DFT results

| compound | case | theory | remark | energy of the equally strained crystal that it was cut from relative to the bulk monoclinic (P21/c) phase without strain [meV per cation] |
|---|---|---|---|---|
| slab model of the orthorhombic Pca21 Hf0.5Zr0.5O2 (011) surface (free-standing, 8 cation layers) | clean slab, biaxial strain of -3%, polar axis along c, alternating Hf/Zr layers | r2SCAN on r2SCAN+rVV10 geometries | not checked against measurements | 141.7 |